At the hybrid DFT (HSE06) level, alpha-AgGaO2 (R-3m) (+0.8% uniaxial strain along [0001]) (remark: doubtful) shows a direction-averaged hole mass m_h (harmonic mean) of 0.694 m0.

According to DFT (PBEsol), Br2 Cl4 S1 Tl2 (I4/mmm, tetragonal) (remark: doubtful) has a direction-averaged hole mass m_h (harmonic mean) of 1.155 m0.

At the DFT (PBEsol) level, hexagonal SrNiO3 (at 3 GPa) shows a direction-averaged hole mass m_h (harmonic mean) of 3.188 m0 and a median photon energy of the optical transitions of 2.991 eV.

At the WC level, In3Al2P3As2 (Cm) shows a direction-averaged hole mass m_h (harmonic mean) of 0.168 m0.

At the DFT (PBEsol) level, B3 Li1 S5 (P1, triclinic) shows a direction-averaged hole mass m_h (harmonic mean) of 1.247 m0.

At the DFT (r2SCAN) level, Ba2AlNbO6 (Fm-3m) (-1% biaxial strain in the (111) plane) (remark: doubtful: the result may have an error that comes from the set-up or the analysis) shows a direction-averaged hole mass m_h (harmonic mean) of 1.246 m0.

According to r²SCAN+D3(BJ)-ATM, C10H6O2 (P-1) (at 0.5 GPa) has a direction-averaged hole mass m_h (harmonic mean) of 1.539 m0.

According to DFT (r2SCAN), Ba2CdBi2 (Cmc21) has a direction-averaged hole mass m_h (harmonic mean) of 0.161 m0.

According to DFT (PBEsol), Al4 N5 Sc1 (Immm, orthorhombic) has a direction-averaged hole mass m_h (harmonic mean) of 0.498 m0, a Voigt–Reuss–Hill shear modulus of 193.4 GPa, an E_Hill of 460.0 GPa, a median photon energy of the optical transitions of 8.015 eV and a ν_H of 0.189.

According to rSCAN, Al1 Ga1 S1 Se1 Te1 (P1, triclinic) (-1% biaxial strain in the (100) plane) has a direction-averaged hole mass m_h (harmonic mean) of 0.622 m0, an E_strain of 1.594 meV atom⁻¹ and a ⟨σ_∥⟩ (tension positive) of -0.820 GPa.

According to r²SCAN+D3(BJ), C4HAs5 (P21/c, monoclinic) has a direction-averaged hole mass m_h (harmonic mean) of 1.152 m0.

At the r²SCAN+D3(BJ) level, C7H5As (Pc, monoclinic) (remark: doubtful) shows a direction-averaged hole mass m_h (harmonic mean) of 1.702 m0.

According to rev-vdW-DF2, Br7 Nb3 Te1 (P3m1, trigonal) has a direction-averaged hole mass m_h (harmonic mean) of 4.386 m0.

According to TASK, Mg2Zn3SeSTe3 (C2221) has a direction-averaged hole mass m_h (harmonic mean) of 0.447 m0.

At the TPSS level, K1 La1 O6 Ti2 (Amm2, orthorhombic) (on the lattice of KLaHf2O6) shows a direction-averaged hole mass m_h (harmonic mean) of 1.393 m0.

At the DFT (r2SCAN) level, Sc2GeO4 (R-3m) shows a direction-averaged hole mass m_h (harmonic mean) of 2.329 m0.

At the AM05 level, Cl2 Rb1 (I4/mmm, tetragonal) (+3% biaxial strain in the (110) plane) (remark: doubtful) shows a direction-averaged hole mass m_h (harmonic mean) of 2.609 m0.

At the DFT-LDA level, C2 O6 S2 Sb2 (C2/c, monoclinic) (at 6 GPa) (remark: doubtful) shows a direction-averaged hole mass m_h (harmonic mean) of 0.862 m0.

At the rVV10 level, C6H10N4O (P-1, triclinic) (at 0.5 GPa) (remark: doubtful: two programs disagree under rVV10) shows a direction-averaged hole mass m_h (harmonic mean) of 5.769 m0.

At the DFT (PBEsol) level, As5 B6 Sb1 (Cm, monoclinic) (+1% biaxial strain in the (001) plane) shows a direction-averaged hole mass m_h (harmonic mean) of 0.232 m0, an E_strain of 2.576 meV atom⁻¹ and a ⟨σ_∥⟩ (tension positive) of 2.883 GPa.

At the rev-vdW-DF2 level, Br4 Cl2 Ge3 (P-3m1, trigonal) (+3.6% biaxial strain in the (0001) plane, other dimensions held) (remark: doubtful) shows a direction-averaged hole mass m_h (harmonic mean) of 1.486 m0.

According to r²SCAN+D4, C13H10P4O5 (C2, monoclinic) (remark: doubtful: the cell isn't fully relaxed) has a direction-averaged hole mass m_h (harmonic mean) of 2.781 m0.

At the r²SCAN+rVV10 level, hexagonal Ge2Bi2Te5 (P-3m1) shows a direction-averaged hole mass m_h (harmonic mean) of 0.129 m0.

At the DFT (r2SCAN) level, F3 Y1 (Pmmn, orthorhombic) (remark: doubtful) shows a direction-averaged hole mass m_h (harmonic mean) of 1.828 m0.

At the DFT (r2SCAN) level, Ca1 O6 Pb1 Te1 (P312, trigonal) (on the lattice of SrPbTeO6) shows a direction-averaged hole mass m_h (harmonic mean) of 4.822 m0, a Voigt–Reuss–Hill shear modulus of 34.79 GPa, an E_Hill of 88.79 GPa, an elastic stiffness constant C11 of 173.2 GPa and an elastic stiffness constant C12 of 85.60 GPa.

At the DFT (PBEsol) level, Cu2 O4 Sn1 Zn1 (P-1, triclinic) (P-1 order) (remark: doubtful) shows a direction-averaged hole mass m_h (harmonic mean) of 2.454 m0.

According to TASK, As1 Mg1 Rb1 (P4/nmm, tetragonal) (on the lattice of RbMgSb) (remark: doubtful) has a direction-averaged hole mass m_h (harmonic mean) of 1.088 m0.

According to DFT (PBEsol), Al7 As3 P2 Sb2 (Cm, monoclinic) has a direction-averaged hole mass m_h (harmonic mean) of 0.303 m0.

At the DFT (r2SCAN) level, BeZn2Se2Te (P3m1) (+0.75% biaxial strain in the (10-10) plane) shows a direction-averaged hole mass m_h (harmonic mean) of 0.337 m0, an E_strain of 0.903 meV atom⁻¹ and a ⟨σ_∥⟩ (tension positive) of 0.908 GPa.

At the GLLB-SC level, Cl1 Hg2 N1 (P63/mmc, hexagonal) shows a direction-averaged hole mass m_h (harmonic mean) of 1.098 m0.

According to DFT (r2SCAN), Ba4 O12 Ti1 Zr3 (P4/mmm, tetragonal) (at 2 GPa) (remark: doubtful) has a direction-averaged hole mass m_h (harmonic mean) of 1.463 m0.

At the LAK level, Bi1 I1 Se1 (P21/m, monoclinic) (+0.5% biaxial strain in the (100) plane) shows a direction-averaged hole mass m_h (harmonic mean) of 3.311 m0.